DFT results

Compound  Symmetry  Theory  Remark  Electron band mass [m0]
LiLaSn2O6  R3  N12  -  0.45
Zr2SnS6  C2/m  r2SCAN+D3(BJ)  -  0.60
LiCaCl3  R3c  rev-vdW-DF2  -  0.44
La2Pt2IBr  C2/m  vdW-DF3-opt1  doubtful  1.41
Cs2TlCl3  Immm  r2SCAN+SOC  -  1.00
Sr3VBiO8  R3m  r2SCAN  -  0.40
Zn2Cd3S3Te2  C2  MVS  -  0.18
KNaAg2Se2  P-3m1  r2SCAN  -  0.08
B4P2AsSb  Pmm2  AM05  -  0.30
Pb5HgS6  P-3m1  GLLB-SC  -  0.22
MgBe3P2N6  P1  LDA  doubtful  0.68
K2PI5  I4mm  HSE06  -  0.48
CsRb2Au3Br6  C2/m  PBEsol  -  0.60
InGa5P6  P3m1  r2SCAN  -  0.19
Cs3RbPd2Te4  C2  optB88-vdW  doubtful  0.56
AgGaTeS  I2_12_12_1  r2SCAN  -  0.13
InGa2SbAs2  Imm2  HSE06  -  0.03
CsBiSeTe  R3m  PBEsol  -  0.15
KRbS  P6_3/mmc  LDA  -  0.28
CsCa2TaO5  Immm  LDA  -  0.88
MgCu2Se2  P-3m1  HISS+SOC  -  0.14
BeZnCdTe3  Cc  HISS  -  0.15
K2HfWO6  Fm-3m  HSE06  doubtful  0.48
La2Mn2O3S2  I4/mmm  LDA  -  0.76
Be2ZnCdSe4  I-4  r2SCAN+D4  -  0.20
Rb2K2HgP2  R-3m  r2SCAN  -  0.31
BeMg3Te3S  Cm  r2SCAN  -  0.31
MgHgZn2Te4  P3m1  PBEsol  -  0.06
CaAl2As2  R-3m  r2SCAN-L  -  0.36
Hg2Zn3S4Se  R3m  PBEsol  -  0.06
Cs2PtS2  Immm  HSE06  doubtful  0.92
BaPb2SnTe4  P4/mmm  mBEEF  -  0.15